Simulation summary

Crystal	Case	Theory	Remark	Quadrupole coupling C_Q of ²H [MHz]	Field-gradient asymmetry η
amorphous InGaZnO4	H atom (of a hydroxyl; nearest O at 0.983 and 1.70 Å; its O has Zn at 1.96 Å (which has 4 O), Zn at 2.14 Å (5 O), Ga at 2.30 Å (6 O)) at interstitial H (charge +1; as a hydroxyl; nearest metals Ga at 2.5 Å, Zn at 2.5 Å, Zn at 2.7 Å, Ga at 2.8 Å and Ga at 3.0 Å)	LAK on r2SCAN geometries	such values missed their lab check, which had only other elements; a learned potential made the glass; includes a lasting rearrangement of the glass	0.230	0.02